Simulation summary

AgWK2F6 (space group Fm-3m); DFT (PBE) (remark: doubtful: a missing or small moment may come from starting with too little spin, or none); ΔH_f -2.08 eV per atom
AlInTi6C2 (space group P4/mmm); DFT (PBE) (remark: doubtful: it includes the strain energy of another functional's geometry); ΔH_f -0.60 eV per atom